Computed values

We ran PET-OMat-S (machine-learned potential) on Cd₇Ge (P4/mmm) and found that its compression modulus is 43 GPa.
When GeSi₂N₄ (Pm) (under biaxial strain of -2.4% in the (100) plane) is calculated with LDA (remark: doubtful), the effective mass of electrons is 0.44 m_e.
We ran EAM (force field) on Ni₂FeCo (P4mm) (uniaxial strain ∥ [001]: +2%) and found that its volume is 11.2 Å3/atom.
When Co₃Pd₃Si₂ (Pmmm) is calculated with BLYP, the E_form is -0.06 eV atom⁻¹.
When Sn₂Ni₃Sb₂ (Cm) is calculated with PET-OMat-S (machine-learned potential), the volume is 18.5 Å3/atom.
We ran PBEsol on RuHfSr₂O₆ (C2/m) (under biaxial strain of -1% in the (100) plane) and found that its volume is 12.5 Å3/atom.
When InAgSeS (I2₁2₁2₁) is calculated with PBEsol, the E_form is -0.40 eV atom⁻¹.
When a sheet of SnGeSe2 (+1.5% biaxial strain in its plane) is calculated with rev-vdW-DF2, the E_vac − E_VBM is 5.13 eV.
When PtTe (R-3m) (+1% biaxial strain in the (0001) plane) is calculated with vdW-DF-cx, the average DOS within approximately ±0.2 eV of the Fermi level is 0.521 states/eV per atom, the average band velocity magnitude at E_F is 7.373 10⁵ m/s, the strain energy per atom is 2.696 meV per atom and the average in-plane stress (tensile positive) is 1.546 GPa.
We ran HSE06 on Ag₄AsI (I4/mmm) and found that its calculated E_g is 0.00 eV.
When Li8HfO6 (R-3) is calculated with LDA (remark: doubtful), the effective mass of electrons is 1.48 m_e.
We ran r2SCAN on WSnO₅ (Cc) (uniaxial strain ∥ [010]: -2%) and found that its maximum first-shell bond length around tin is 2.237 Å and its mean transverse strain ε_trans is 0.549 %.